Simulation summary

Calculations on a 2D sheet of SnLaSbTe$_{4}$ with DFT (PBE) yield a theoretical smallest direct gap of 0.699 eV. As measured, SiO2 (phase not stated) at ambient pressure has a band gap of 9.0 eV (300 K). With HSE06+D4, we obtain for alpha-cristobalite silicon dioxide (pressure: 3 GPa) a theoretical band gap E$_{g}$ of 7.68 eV. Calculations on Li$_{3}$Ge$_{2}$ in P4/mbm, tetragonal with r2SCAN meta-GGA (remark: doubtful) yield a unit-cell edge length c of 3.167 angstrom. With DFT (PBEsol), we obtain for Pb2HfZrO6 in P4/mmm (at 2 GPa) a lattice parameter a of 4.109 angstrom, a unit-cell edge length c of 8.221 angstrom, a theoretical density of 9.331 g/cm3, a nearest-neighbor distance averaged over all atoms of 2.220 angstrom, a shortest Zr–X distance (X in the first shell) of 2.055 angstrom and a maximum distance from Zr to its first-shell neighbors of 2.069 angstrom. With HSE06@PBE, we obtain for Li2TaNbO6 in C2 a theoretical smallest direct gap of 5.723 eV. Calculations on In$_{3}$PAsSb in Imm2, orthorhombic (biaxial ε$_{∥}$ = -0.75%, (100) plane) with DFT (PBE) yield a maximum distance from Sb to its first-shell neighbors of 2.813 angstrom and a lattice strain Δd/d$_{0}$ of the (100) planes of 0.531 %. Calculations on TaReSe$_{3}$Te in P3m1, trigonal (pressure: 6 GPa) with DFT-LDA (remark: doubtful) yield a largest atomic spin magnetic moment of 0.000 Bohr magnetons. Calculations on PbCaZrTiO$_{6}$ in F$\bar{4}$3m, cubic with DFT (PBE) yield a ΔH$_{f}$ of -2.75 eV/atom.